Computed values

DFT (r2SCAN) gives a (11-20)-oriented surface of rhombohedral In2GaAl2P5 [R3m, #160] (6.0 Å slab) an avg. NN distance rNN of 2.375 Å, a separation of the film's two opposite outermost atomic planes of 4.631 Å and a shortest interatomic contact of 2.317 Å. optB88-vdW gives rhombohedral Sc2SeTe2 [R-3m, #166] (remark: doubtful: it includes the strain energy of another functional's geometry) a formation energy of -1.44 eV per atom. DFT (PBE) gives a (110)-oriented surface of tetragonal NiFe [P4/mmm, #123] (6.9 Å slab) a near-Fermi-level density of states (DOS, window half-width ≈ 0.2 eV) of 1.174 states/eV per atom, a spin polarisation near the Fermi level of -69.38 % and a maximum site-projected spin moment of 2.972 μB. DFT (PBE) gives the (0001) surface of alpha-Ga2O3 [R-3c] (6.8 Å film) an E_surf of 0.83 J m⁻².